According to r2SCAN, HfVO<sub>4</sub> (hafnium vanadium oxide) (space group P2/c, monoclinic) has a length of lattice vector a of 4.847 angstrom, a b lattice parameter of 5.115 angstrom and a c of 5.000 angstrom.

According to HSE06, a neutral vacant In site (Va<sub>In</sub>) (site 5 of 6) in In<sub>2</sub>NP (space group Cm, monoclinic) (36 atoms per supercell) (remark: doubtful: the moment doesn't fit the electron count, so bands are partly filled on this k-mesh) has a calculated E<sub>LUMO</sub> − E<sub>HOMO</sub> of 0.000 eV, a total magnetic moment per cell of 2.25 μ_B and a largest local spin magnetic moment μ<sub>spin</sub> of 0.752 μ_B.

At the HISS level, the (11-20) surface plane of Zr<sub>2</sub>Pd<sub>3</sub>NiAl<sub>2</sub> intermetallic (space group P3m1, trigonal) (4.2 Å slab) shows a calculated VBM–CBM gap of 0.0 eV.

At the r2SCAN+D3(BJ) level, ordered Al<sub>0.75</sub>Ga<sub>0.25</sub>Te<sub>0.25</sub>Se<sub>0.25</sub>S<sub>0.5</sub> (space group Cm, monoclinic) shows an optical transition energy (median) of 5.550 eV and a mixing energy relative to Ga<sub>4</sub>TeSeS<sub>2</sub> and Al<sub>4</sub>TeSeS<sub>2</sub> in the Cm structure of -32.49 meV atom⁻¹.

According to PBEsol, a neutral vacant Au site (Va<sub>Au</sub>) (site 1 of 4) in Mg<sub>2</sub>Au<sub>9</sub>Zn intermetallic (space group P4/mmm, tetragonal) (24 atoms per supercell, pure elements as reference) has a formation energy E<sub>f</sub> of 0.5 eV.

According to PBEsol0, Y6NiI10 (space group P-1) has a calculated largest spacing between adjacent energy levels near the Fermi level of 1.490 eV and a calculated E<sub>LUMO</sub> − E<sub>HOMO</sub> of 1.490 eV.

According to vdW-DF3-opt2, Co<sub>2</sub>ZnSi (cobalt zinc silicide) (space group Fm-3m, cubic) (remark: doubtful: the average over energy may be far from the value at the Fermi level itself, and can even change the other way) has a density of states within about 0.2 eV of the Fermi energy of 0.673 states/eV per atom.

According to LDA, a neutral interstitial C atom (C<sub>i</sub>) in Y<sub>3</sub>Co<sub>2</sub>Al<sub>9</sub> intermetallic (space group Immm, orthorhombic) (28 atoms per supercell) has a density of states within about 0.4 eV of the Fermi energy of 0.365 states/eV per atom.